{"formula": "rhombohedral Al₄Zr₂C₅", "sg": "R3̄m", "xc": "HISS", "density of electronic states g(E) within roughly 0.4 eV on either side of the Fermi level [states/eV per atom]": 0.077}